First-principles data

Calculations on an O atom (bonded to 3 In; 3.24 Å from the defect) at interstitial H (charge -1; as H on metal; nearest metals Zn at 1.8 Å, In at 2.0 Å, In at 2.1 Å, Zn at 3.2 Å and In at 3.3 Å) in amorphous In-Ga-Zn-O (In:Ga:Zn = 10:1:1) with HSE06 on r2SCAN geometries (remark: such values missed their lab check; a learned potential made the glass; usually not the lowest form at this charge) yield a ¹⁷O quadrupolar coupling constant C_Q of 6.03 MHz.
Calculations on the gas-phase reaction Si(CH3)3(OCH(CH2N(CH3)2)(CH3)) → CH3CHCHN(CH3)CH3 + Si(CH3)3(OH) with transition-state theory on ωB97M(2)//PBE0-D3(BJ) with Lindemann falloff (remark: the same calculation in ωB97M-V missed its lab check on main-group rates) yield a log10(k/s⁻¹) at 300 °C and 100 Pa N$_{2}$ of -10.0.
With HSE06 on r2SCAN+rVV10 geometries, we obtain for polar orthorhombic (Pca21) Hf0.5Zr0.5O2 with Al on 6.25% of the cation sites, Ga on 6.25% of the cation sites and compensating vacancies on 3.12% of the O sites (stress-free, one quasi-random Hf14Zr14Al2Ga2O62 cell, lowest unconstrained path found for polarization reversal in 32 formula units) (remark: not checked against measurements; the polar phase is strongly distorted) a polarisation switching barrier of 86.9 meV per formula unit.
With RPBE, we obtain for a lone Ir adatom at a B-type step edge on the Ir(111) surface an energy change for attachment to the step from the lower terrace, relative to the terrace site of -0.972 eV.
With HSE06-D3(BJ)//r2SCAN+rVV10, we obtain for the reaction CH3* + H* → CH4(g) (recombinative desorption) at two neighbouring top atoms (N-CH3 and N-H) on GaN(000$\bar{1}$) surface with spectator H adatoms away from the reaction site (75% H coverage of the top-layer atoms, lateral cell area 1.05 nm²) (remark: not checked against measurements) a ΔE to the non-interacting products (reaction energy) of 4.06 eV.
With rev-vdW-DF2, we obtain for atomic C adsorbed on Al/Ni-terminated NiAl(110) precovered with 8.5 CO per nm² (slab area 0.94 × 10⁻¹⁴ cm² per cell) (remark: the surface itself rearranges) a d$_{min}$(C–Al), adsorbate C to surface Al of 1.99 angstrom and a d$_{min}$(C–Ni), adsorbate C to surface Ni of 1.99 angstrom.
Calculations on vacancy-compensated Al-doped Pca2₁ ZrO$_{2}$, Al on 6.25% of cation sites and vacancies on 1.56% of O sites (Zr$_{30}$Al$_{2}$O$_{63}$ SQS (one configuration), (111) film strained biaxially by -1%, collective polarization reversal, anions crossing the cation planes, Pbcm-mediated) with r2SCAN meta-GGA (remark: not checked against measurements; the polar phase is strongly distorted) yield a polarisation switching barrier of 134.4 meV per formula unit, an energy of the polarization-reversed state with respect to the starting state, for a fixed dopant arrangement of 14.6 meV per formula unit and a half of the polarisation reversal 2P_s along the c-axis of 75.5 μC/cm².
With ωB97M-V/SMD//B3LYP-D4, we obtain for Si-Ge bond breaking by HF(aq) in SiGe modeled as a SiH(GeH$_{3}$)F-GeH$_{3}$ cluster (associative attack at 1 molar etchant, with 3 more water molecules included explicitly) (remark: this method missed its lab check; ωB97M-V's barriers for Ge and SiGe are far above those from measured etch rates) a gas-phase electronic energy term in the Gibbs free energy barrier ΔG‡ at 25 °C of 102.8 kJ/mol, a continuum solvation term of the activation Gibbs energy ΔG‡ at 25 °C of -75.2 kJ/mol, a contribution of the zero-point energy change to the free energy of activation at 25 °C of 2.4 kJ/mol, a ΔH‡_thermal (25 °C, excl. ZPE) of 2.1 kJ/mol and an entropic contribution (−TΔS‡) to the Gibbs free energy of activation at 25 °C of 46.5 kJ/mol.